First-principles data

Calculations on a surface Mo atom (bonded to 10 Mo, and to Cl of the adsorbate; level with the adsorbate-free surface's top heavy atom; one of 3 alike) beside intact adsorbed WOCl4 on bare Mo(110) (coverage 0.89 per nm²) with RPBE ΔSCF on r2SCAN+rVV10 geometries (remark: its lab check passed, but had no case like this; partly dissociated, with a bond stretched by over 18%; at best metastable, as a reacted form is lower) yield a Mo 3d5/2 binding energy (referenced to the Fermi level, calibrated to one measured line) of 227.77 eV and a XPS chemical shift of Mo 3d5/2 from the substrate component of -0.13 eV.